{"formula": "α-cristobalite SiO2(101) with a single-silanol density of 4.9 nm⁻²", "case": "reaction Zn-O-H* + GaMe3 → Zn-O-GaMe2* + CH4 (next cycle's ligand exchange; following O-H* + ZnMe2 → O-ZnMe* + CH4 and then O-ZnMe* + H2O → O-Zn(OH)* + CH4; the grafted Zn is bonded to one O and one OH of the surface), 1.63 nm² cell", "xc": "r2SCAN+rVV10", "remark": "this method missed its lab check on barriers; a higher saddle may lie on the way; a lower path may exist", "intrinsic activation energy (adsorbed state to transition state) [eV]": 1.11, "E_TS relative to the separated reactants [eV]": -0.02, "ΔE‡_rev (adsorbed products → TS) [eV]": 1.38}
{"formula": "Ge(111)-2×2 with adatoms, otherwise clean", "case": "reaction F* + H* → HF(g) (recombinative desorption) at an adatom and the nearest rest atom (Ge-F and Ge-H), 1.66 nm² cell", "xc": "r2SCAN+rVV10", "remark": "this method missed its lab check on barriers", "barrier height [eV]": 1.36, "ΔE‡_rev (adsorbed products) [eV]": 0.48}
{"formula": "(0001) surface of β-Si3N4 covered with NH2 (6.0 nm⁻²) and NH (6.0 nm⁻²)", "case": "reaction N-SiH2Me* + NH3 → N-SiHMe(NH2)* + H2 (co-reactant's ligand exchange; following N-H* + SiH3Me → N-SiH2Me* + H2; the grafted Si is bonded to one NH of the surface), 1.50 nm² cell", "xc": "HSE06-D3(BJ)//r2SCAN+rVV10 with a CCSD(T) cluster correction", "remark": "r2SCAN+rVV10 missed its lab check on barriers", "intrinsic activation energy (adsorbed state to transition state) [eV]": 1.75, "E_TS relative to the separated reactants [eV]": 1.46, "ΔE‡_rev (adsorbed products → TS) [eV]": 1.96, "overall barrier height including desorption, max(E_j − E_i) over all states i and later states j [eV]": 1.75}
{"formula": "H-terminated Si(110) (one H per surface Si atom)", "case": "etch step (*Si)(*SiH)2Si• + CCl4(g) → (*Si)(*SiH)2SiCl + CCl3(g) (the dangling bond taking Cl from CCl4), 1.25 nm² cell", "xc": "r2SCAN+rVV10", "remark": "this method missed its lab check on barriers; no saddle was found; semilocal DFT tends to lower or remove radicals' barriers; the barrier from the intact adsorbed state is unknown", "activation energy barrier with the start of the path taken as zero [eV]": 0.00, "maximum energy increase from any state to any later state along the reaction path, counting desorption [eV]": 0.29}
{"formula": "hydroxylated wurtzite ZnO (10-10) with terminal OH, bridging OH and H2O densities of 3.0, 3.0 and 3.0 nm⁻² respectively", "case": "reaction O-H* + SiH2Cl2 → O-SiH2Cl* + HCl (first ligand exchange), 1.34 nm² cell", "xc": "ωB97M-V//r2SCAN+rVV10", "remark": "r2SCAN+rVV10 missed its lab check on barriers; a higher saddle may lie on the way", "ΔE‡ (from the adsorbed state) [eV]": 0.86, "transition state energy with respect to the isolated reactants [eV]": -0.23, "reverse barrier from an intermediate [eV]": 0.96, "energetic span δE, max(E_j − E_i) with state j after state i, desorption included [eV]": 0.86}
{"formula": "dimerized Si0.5Ge0.5(100)-2×1 with one H adsorbed at each end of every dimer", "case": "reaction Si-H* + Si2Cl6 → Si-Si(SiCl3)Cl2* + HCl (ligand exchange on a hydrogen-ended surface; SiCl3 = trichlorosilyl), 1.22 nm² cell", "xc": "ωB97M-V//r2SCAN+rVV10", "remark": "not checked against measurements; one random arrangement of the alloy", "ΔE‡ (from the adsorbed state) [eV]": 2.05, "transition state energy with respect to the isolated reactants [eV]": 1.40, "ΔE‡_rev (adsorbed products) [eV]": 1.23, "energetic span δE, max(E_j − E_i) with state j after state i, desorption included [eV]": 2.05}
{"formula": "α-AlF3(11-20)", "case": "ligand transfer F* + BCl3 → Cl* + BFCl2, which hands Cl to a top Al atom (originally bonded to 5 F), 1.39 nm² cell", "xc": "HSE06-D3(BJ)//r2SCAN+rVV10", "remark": "r2SCAN+rVV10 missed its lab check on barriers; a lower path may exist", "barrier height measured from the adsorbed state [eV]": 0.34, "TS energy relative to separated reactants [eV]": -0.86, "barrier for the reverse step, starting from the adsorbed products [eV]": 0.07, "highest overall barrier between any state and a later state, with the desorption step counted [eV]": 0.85}
{"formula": "pristine Al(111) surface", "case": "reaction Ni(CO)4 → Ni(CO)3* + CO* (dissociative adsorption), 1.10 nm² cell", "xc": "RPBE//r2SCAN+rVV10", "remark": "r2SCAN+rVV10 missed its lab check on barriers; the saddle may be that of another motion", "forward barrier, highest climb from a minimum to a saddle point [eV]": 0.16, "transition state energy with respect to the isolated reactants [eV]": 0.96, "reverse barrier (largest rise from a minimum to a saddle) [eV]": 0.72, "overall kinetic barrier (largest cumulative energy climb between any state and a later one) [eV]": 0.96}
{"formula": "adsorbate-free zinc-blende ZnS(110) surface", "case": "etch step *ZnBr + HBr(g) → *ZnBr-Br + H (on 1 S), where Br is shared with Zn (HBr splitting its H-Br bond; once the site has reacted with 1 HBr), 1.22 nm² cell", "xc": "RPBE//r2SCAN+rVV10", "remark": "not checked against measurements; a higher saddle may lie on the way; the saddle covers only a later part of the step", "transition-state energy relative to the initial state of the path [eV]": 0.35, "TS energy relative to separated reactants [eV]": -0.02}
{"formula": "fluorinated (-111) facet of m-HfO2 carrying 18.3 F per square nanometre", "case": "ligand transfer F* + Al(CH3)3 → CH3* + AlF(CH3)2, which hands CH3 to a top Hf atom (originally bonded to 5 F and 3 O; already with 2 CH3 in place of as many F), 1.31 nm² cell", "xc": "ωB97M-V//r2SCAN+rVV10", "remark": "r2SCAN+rVV10 missed its lab check on barriers; a higher saddle may lie on the way; a surface atom is also pulled from its site; the barrier may be largely the molecule's release from another site; the saddle covers only part of the step; the starting surface has a lower form; the surface is metastable, as it has a lower form", "barrier height measured from the adsorbed state [eV]": 0.80, "TS energy relative to separated reactants [eV]": -0.05, "barrier for the reverse step, starting from the adsorbed products [eV]": 1.18, "highest overall barrier between any state and a later state, with the desorption step counted [eV]": 2.23}
{"formula": "amorphous TiSi2O6", "case": "reaction Si-O + NH3 → Si-NH2 + H-O of one molecule with one Si-O bond, mean over 3 typical bonds", "xc": "r2SCAN+rVV10", "remark": "barely checked against measurements; a learned potential made the glass; probably about 0.2 eV too low, to judge by coupled cluster on molecules; the search is unsure in glasses with a metal; at some sites the attacked bond doesn't fully break; includes the molecule's move from another atom, where it may react more easily", "reaction barrier measured from the molecule's most stable state beside the bond [eV]": 2.42}
{"formula": "hydroxylated hexagonal La2O3(0001), with 10.0 OH per nm²", "case": "reaction O-H* + Zr(NEtMe)4 → O-Zr(NEtMe)3* + HNEtMe (first ligand exchange), 1.20 nm² cell", "xc": "rev-vdW-DF2//r2SCAN+rVV10", "remark": "r2SCAN+rVV10 missed its lab check on barriers; crowded by its periodic images", "ΔE‡ (from the adsorbed state) [eV]": 0.19, "transition state energy with respect to the isolated reactants [eV]": -1.34, "ΔE‡_rev (adsorbed products) [eV]": 0.41}
{"formula": "H-passivated Ge(001)-(2×1)", "case": "reaction AsH3(g) + H* → AsH2* + H2(g) (exchange with a surface group; the two bonds swap partners) at a surface Sn atom next to Ge, 2.56 nm² cell", "xc": "ωB97M-V//r2SCAN+rVV10 with a CCSD(T) cluster correction", "remark": "not checked against measurements", "ΔE‡ (from the adsorbed state) [eV]": 1.89, "transition state energy with respect to the isolated reactants [eV]": 1.64, "ΔE‡_rev (adsorbed products) [eV]": 2.36, "energetic span δE, max(E_j − E_i) with state j after state i, desorption included [eV]": 1.89}
{"formula": "bare AlN(10-10)", "case": "reaction WF6 → WF5* + F* (dissociative adsorption), 0.93 nm² cell", "xc": "RPBE//r2SCAN+rVV10", "remark": "r2SCAN+rVV10 missed its lab check on barriers; a lower path may exist", "ΔE‡ (from the adsorbed state) [eV]": -0.03, "transition state energy with respect to the isolated reactants [eV]": -2.32}
{"formula": "a-Si:H supercell of composition H12Si108 (hydrogen atomic fraction 10%)", "case": "reaction Si-H + CH3OH → Si-OCH3 + H2 of one molecule with one Si-H bond, at one 1.5 Å bond picked as typical, with the attacked Si bonded to H at 1.50, Si at 2.33, Si at 2.35 and Si at 2.48 Å, and the leaving H to 1 Si", "xc": "rev-vdW-DF2 on r2SCAN+rVV10 geometries", "remark": "barely checked against measurements; a learned potential made the glass; other bonds change too; probably about 0.2 eV too low, to judge by coupled cluster on molecules; the highest of 2 saddles", "reaction barrier measured from the molecule's most stable state beside the bond [eV]": 2.18}
{"formula": "hydroxylated β-Ga2O3(010) with 5.8 terminal and 5.8 bridging OH/nm²", "case": "reaction O-H* + Ga(NMe2)3 → O-Ga(NMe2)2* + HNMe2 (first ligand exchange), 1.37 nm² cell", "xc": "RPBE//r2SCAN+rVV10", "remark": "r2SCAN+rVV10 missed its lab check on barriers; a higher saddle may lie on the way; the saddle covers only a later part of the step", "E_act, measured from the start of the reaction coordinate [eV]": 0.56, "transition state energy with respect to the isolated reactants [eV]": 0.77, "energetic span δE, max(E_j − E_i) with state j after state i, desorption included [eV]": 0.82}